crystal, space group, case, theory, remark, energy of substitution [eV]
InAlO3, "R3c, #161", "point defect Ge_Al, 1/8 substitution", PBE, -, 4.96
ordered InP0.75As0.25, "R3m, #160", "point defect Al_In (site 4 of 4), 1/16 substitution", r2SCAN, -, -0.56
ordered Ge0.75Si0.25, "P3m1, #156", "point defect In_Ge (site 5 of 6), 1/24 substitution", SCAN, doubtful: it includes the strain energy of another functional's geometry, 0.73
Sn2Si3C4Ge, Cm, "N substituting for C (site 3 of 4), 1 in 12", SevenNet-0 (machine-learned potential), -, -1.01
antifluorite Rb2Te, -, "point defect S_Te, 1/8 substitution", SevenNet-0 (machine-learned potential), -, 0.21
Ag2F, "P-3m1, #164", "point defect N_F, 1/9 substitution", SevenNet-0 (machine-learned potential), -, 5.70
ordered AlP0.25As0.75, "R3m, #160", "point defect Ge_P, 1/4 substitution", PBEsol, -, 2.14
HfTi3C3N, R3m, "Nb substituting for Ti (site 2 of 3), 1 in 12", MACE-MPA-0 (machine-learned potential), -, 0.44
delta-TiN, -, "point defect C_N, 1/16 substitution", PW91, doubtful: it includes the strain energy of another functional's geometry, 1.55
TaNbN, "P31m, #157", "point defect O_N (site 1 of 2), 1/9 substitution", r2SCAN, -, -0.55
ordered Mg0.5Zn0.5Se, "P-4m2, #115", "point defect In_Mg, 1/8 substitution", PBE, -, 2.41
InGa2Al2As5, "Cm, #8", "point defect Mg_Ga (site 1 of 2), 1/6 substitution", PET-MAD-S 1.6 (machine-learned potential), -, 0.07
ScAlO3, "R32, #155", "point defect Ge_Al, 1/8 substitution", PET-OMat-S (machine-learned potential), -, 4.36
LiPtGa2, "Fm-3m, #225", "point defect Mg_Ga, 1/16 substitution", MACE-MPA-0 (machine-learned potential), -, -0.46
kyanite (Al2SiO5), P-1, "Pb substituting for Al (site 3 of 4), 1 in 8", PBEsol, -, 7.96
Co3NiSi4, "R3, #146", "point defect Mn_Ni, 1/4 substitution", WC, doubtful: it includes the strain energy of another functional's geometry, -0.12
Mg2Zn2S3Se, "P3m1, #156", "point defect Cl_Se, biaxially strained by +1.6% in the ordered crystal's own (0001) plane, 1 out of 4", PBEsol, -, 1.19
Cr3Ga, "Pm-3n, #223", "point defect Ge_Ga, 1/8 substitution", PBE, doubtful: it includes the strain energy of another functional's geometry, -0.41
Mg5ZnO6, "Cmmm, #65", "point defect Au_Mg (site 3 of 3), 1/20 substitution", PBEsol, -, 7.83
TaMoCN, "P3m1, #156", "point defect Bi_Ta (next to 6 C), 1/8 substitution", r2SCAN, -, 7.23
ordered Mg0.375Zn0.625O, "Pm, #6", "point defect Y_Mg (site 2 of 3), 1/6 substitution", PET-OMat-S (machine-learned potential), -, -0.75
Hf4Se3Te5, P3m1, "Sb substituting for Te (site 1 of 5), 1 in 15", optB88-vdW, -, 1.47
Fe4CoPtNi2, "P4/mmm, #123", "point defect B_Ni (next to 8 Fe and 4 Pt), 1/8 substitution", SevenNet-0 (machine-learned potential), -, 2.12
Ga3Al4P7, "R3m, #160", "point defect Cd_Ga (site 3 of 3), 1/9 substitution", LDA, doubtful: it includes the strain energy of another functional's geometry, 1.59